Computed values

| Crystal | Symmetry | System | Functional | Remark | Result |
|---|---|---|---|---|---|
| Co8 Mo1 Nb2 Ta1 | P3m1 | pressurized to 2.5 GPa | rev-vdW-DF2 | - | electronic DOS in a window of about ±0.4 eV centered on the Fermi energy 1.504 states/eV per atom; spin polarization P close to the Fermi level -1.99 %; largest local spin magnetic moment μ_spin 0.183 Bohr magnetons |
| InGaSe2 | R-3m | - | r2SCAN | - | electronic DOS in a window of about ±0.4 eV centered on the Fermi energy 0.213 states/eV per atom; relative energy vs. P4/mmm ordering -17.15 meV/atom |
| Fe11 Si1 | Cmmm | FM spin arrangement | PBEsol+SOC | - | electronic DOS in a window of about ±0.4 eV centered on the Fermi energy 0.911 states/eV per atom; largest local spin magnetic moment μ_spin 2.319 Bohr magnetons; maximum absolute m_orb over all atomic sites 0.045 Bohr magnetons |
| In1 Nb2 Sn3 | Fdd2 | - | HISS+SOC | - | electronic DOS in a window of about ±0.4 eV centered on the Fermi energy 0.350 states/eV per atom |
| CrMoP2 | P-6m2 | P-6m2 order with 6% unlike pairs | vdW-DF-cx | - | electronic DOS in a window of about ±0.4 eV centered on the Fermi energy 0.546 states/eV per atom |
| VMo3SSe7 | Pm | - | optB88-vdW | - | electronic DOS in a window of about ±0.4 eV centered on the Fermi energy 0.321 states/eV per atom |
| S1 Se5 Si5 | Cm | - | SOGGA | - | electronic DOS in a window of about ±0.4 eV centered on the Fermi energy 0.318 states/eV per atom |
| Au1 Nb8 Ni3 | C2/m | - | MS-PBEl | - | electronic DOS in a window of about ±0.4 eV centered on the Fermi energy 0.786 states/eV per atom |
| WMo4C3 | I4/mcm | - | PBEsol | - | electronic DOS in a window of about ±0.4 eV centered on the Fermi energy 0.548 states/eV per atom |
| As1 Mn1 Pd5 | P4/mmm | collinear up-up-down state | rev-vdW-DF2 | - | electronic DOS in a window of about ±0.4 eV centered on the Fermi energy 0.427 states/eV per atom; spin polarization P close to the Fermi level 10.47 %; largest local spin magnetic moment μ_spin 4.008 Bohr magnetons |
| Al1 Co6 Mn5 | Cmmm | - | PBEsol | - | electronic DOS in a window of about ±0.4 eV centered on the Fermi energy 0.732 states/eV per atom; spin polarization P close to the Fermi level 74.28 %; largest local spin magnetic moment μ_spin 2.730 Bohr magnetons |
| Al4 As2 Bi1 | P1 | - | rev-vdW-DF2 | - | electronic DOS in a window of about ±0.4 eV centered on the Fermi energy 0.237 states/eV per atom |
| HfZr3P4 | P3m1 | - | optB88-vdW | - | electronic DOS in a window of about ±0.4 eV centered on the Fermi energy 0.316 states/eV per atom |
| Hf1 Pt2 Sn1 Te8 | C2/m | - | rev-vdW-DF2 | - | electronic DOS in a window of about ±0.4 eV centered on the Fermi energy 0.382 states/eV per atom |
| Sc2NiIn8 | P4/mmm | - | PBEsol | - | electronic DOS in a window of about ±0.4 eV centered on the Fermi energy 0.417 states/eV per atom; modulus of rigidity (Hill average) 31.47 GPa; Hill-averaged Young's modulus 82.51 GPa; elastic stiffness constant C11 124.0 GPa; elastic stiffness constant C12 39.77 GPa; elastic stiffness constant C13 51.36 GPa |
| Au9CuAg2 | Cmmm | - | HSE06 | - | electronic DOS in a window of about ±0.4 eV centered on the Fermi energy 0.227 states/eV per atom |
| O1 Pt1 Te1 | P4/mmm | - | PBEsol | - | electronic DOS in a window of about ±0.4 eV centered on the Fermi energy 0.555 states/eV per atom; modulus of rigidity (Hill average) 40.30 GPa; Hill-averaged Young's modulus 110.7 GPa; highest Γ-point phonon frequency of the simulation cell 322.9 cm-1; Poisson's ratio (Voigt–Reuss–Hill average) 0.373; longitudinal wave velocity of the polycrystalline aggregate 4.250 km/s |
| Cu1 Pd2 V1 | Fmmm | - | PBEsol | doubtful: it relaxed to a cell whose proportions differ from the given one's by over 8% | electronic DOS in a window of about ±0.4 eV centered on the Fermi energy 0.786 states/eV per atom; largest local spin magnetic moment μ_spin 1.062 Bohr magnetons |
| In6 S2 Te7 | C2/m | - | SG4 | - | electronic DOS in a window of about ±0.4 eV centered on the Fermi energy 0.383 states/eV per atom |
| Ir1 Pt2 Ru3 Sn3 Ti3 | Imm2 | uniaxially strained by +2.25% along [100] | rev-vdW-DF2 | doubtful: the average over energy may be far from the value at the Fermi level itself, and can even change the other way | electronic DOS in a window of about ±0.4 eV centered on the Fermi energy 0.406 states/eV per atom |
| CrPt2Cd | P4/mmm | -2.4% uniaxial strain along [110] | r2SCAN | - | electronic DOS in a window of about ±0.4 eV centered on the Fermi energy 0.659 states/eV per atom; largest local spin magnetic moment μ_spin 2.966 Bohr magnetons; strain-induced change in total energy 4.401 meV/atom; uniaxial tensile stress (negative in compression) -3.784 GPa |
| Cu1 Fe6 Ni7 | P4/mmm | pressurized to 1.5 GPa | OFR2 | - | electronic DOS in a window of about ±0.4 eV centered on the Fermi energy 0.721 states/eV per atom; spin polarization P close to the Fermi level -47.38 %; largest local spin magnetic moment μ_spin 2.717 Bohr magnetons |
| Ga1 Hf3 Mn1 Sb2 Zr2 | Amm2 | ISPIN = 1 | HSE06 | - | electronic DOS in a window of about ±0.4 eV centered on the Fermi energy 0.439 states/eV per atom; energy relative to the FM-initialized state 3373 meV per Mn atom |
| Ca1 Hf9 Mg2 O3 | P-3m1 | - | r2SCAN | - | electronic DOS in a window of about ±0.4 eV centered on the Fermi energy 0.601 states/eV per atom |
| Sc3Co2Ga | P4/mmm | spins ferromagnetic | HSE06 | - | electronic DOS in a window of about ±0.4 eV centered on the Fermi energy 0.284 states/eV per atom; spin polarization P close to the Fermi level 24.13 %; largest local spin magnetic moment μ_spin 1.528 Bohr magnetons |
| Ag13 In3 | Amm2 | uniaxially strained by +2% along [100] | HISS | - | electronic DOS in a window of about ±0.4 eV centered on the Fermi energy 0.239 states/eV per atom |
| AgAu5Sn4Sb4 | P-1 | at 1 GPa | PBEsol | - | electronic DOS in a window of about ±0.4 eV centered on the Fermi energy 0.396 states/eV per atom |
| Al6 As1 Ga2 N4 Sb3 | Cm | - | MS-PBEl | - | electronic DOS in a window of about ±0.4 eV centered on the Fermi energy 0.239 states/eV per atom |
| Ag1 Au1 Ni6 Zn4 | I4/mmm | - | r2SCAN+rVV10 | - | electronic DOS in a window of about ±0.4 eV centered on the Fermi energy 0.514 states/eV per atom |
| Cu1 Mo1 Nb1 Ti1 | Pmmm | ε_biax = +1.5% in the (001) plane, all other strains zero | vdW-DF2 | - | electronic DOS in a window of about ±0.4 eV centered on the Fermi energy 0.991 states/eV per atom; strain-induced change in total energy 6.512 meV/atom; average in-plane stress (tensile positive) 4.252 GPa |
| Hf3 N8 Ta5 | Amm2 | - | PBEsol | - | electronic DOS in a window of about ±0.4 eV centered on the Fermi energy 0.323 states/eV per atom; modulus of rigidity (Hill average) 194.5 GPa; Hill-averaged Young's modulus 487.1 GPa; Poisson's ratio (Voigt–Reuss–Hill average) 0.252; longitudinal wave velocity of the polycrystalline aggregate 6.263 km/s; shear sound speed (polycrystalline) 3.604 km/s |
| Co2 Pd1 Sc4 Zn1 | R-3m | ISPIN = 1 | r2SCAN | - | electronic DOS in a window of about ±0.4 eV centered on the Fermi energy 0.610 states/eV per atom |